- LiGeBr3 (space group R3c), carriers: both: a calculation of masses (PBEsol's bands fitted to HSE06's, with spin-orbit coupling) least vertical distance from the electrons' band to the next, near its edge, in HSE06 0.11 eV, mean hole mass in HSE06 0.77 mₑ, hole mass in HSE06, in the lightest direction 0.77 mₑ, hole mass in HSE06, in the heaviest direction 0.78 mₑ, density-of-states mass of the holes in HSE06 0.75 mₑ, assured density-of-states mass of the holes in HSE06 0.75 mₑ